Computed values

According to strained cells' stresses (r2SCAN), Ga7AlAs8 (space group F-43m) has an AMSET input longitudinal modulus of 136 GPa.
At the strained cells' stresses (r2SCAN+rVV10) level, cadmium silicon phosphide chalcopyrite (temperature: 600, carriers: holes, doping: 19) shows an AMSET input longitudinal modulus of 142 GPa.
At the strained cells' stresses (r2SCAN) level, O₄RhTa (space group I4₁md) shows an AMSET input longitudinal modulus of 375 GPa.
According to strained cells' stresses (r2SCAN+rVV10), CdBeSe2 (space group Pna21) has an AMSET input longitudinal modulus of 104 GPa.
At the r2SCAN level, BiAlTeO6 (space group P312) (temperature: 900, carriers: electrons, doping: 19) shows an AMSET input longitudinal modulus of 259 GPa.
According to strained cells' stresses (r2SCAN), CoScTe (space group F4̄3m) has an AMSET input longitudinal modulus of 220 GPa.
At the r2SCAN level, AlBaFO₄Sr₂ (space group I4/mcm) (temperature: 600, carriers: electrons, doping: 19) shows an AMSET input longitudinal modulus of 181 GPa.
At the strained cells' stresses (r2SCAN+rVV10) level, Cu₂ScTe₄Y (space group P3m1) (temperature: 300, bands: hse06, carriers: holes, doping: 19) shows an AMSET input longitudinal modulus of 95 GPa.
At the strained cells' stresses (r2SCAN) level, W2SbAs3O12 (space group Pm) shows an AMSET input longitudinal modulus of 118 GPa.
At the strained cells' stresses (r2SCAN+rVV10) level, Si₂SnTe₆ (space group C2/c) (temperature: 300, bands: hse06, carriers: holes, doping: 19) shows an AMSET input longitudinal modulus of 36 GPa.
At the strained cells' stresses (r2SCAN+rVV10) level, ordered ZnSe₀.₇₅S₀.₂₅ (space group I4̄2m) (temperature: 900, bands: hse06, carriers: electrons, doping: 19) shows an AMSET input longitudinal modulus of 112 GPa.
According to strained cells' stresses (r2SCAN), columbite-type zinc metavanadate has an AMSET input longitudinal modulus of 243 GPa.
According to strained cells' stresses (r2SCAN+rVV10), BCu₂GaS₄ (space group I4̄) (temperature: 600, bands: hse06, carriers: holes, doping: 19) has an AMSET input longitudinal modulus of 172 GPa.
At the strained cells' stresses (r2SCAN) level, Ga₂GeTe (space group I4̄2d) shows an AMSET input longitudinal modulus of 98 GPa.
According to strained cells' stresses (r2SCAN+U), O₁₂TeW₃ (space group P1) has an AMSET input longitudinal modulus of 170 GPa.
At the strained cells' stresses (r2SCAN+rVV10) level, CuAu-type In₀.₅Ga₀.₅As shows an AMSET input longitudinal modulus of 114 GPa.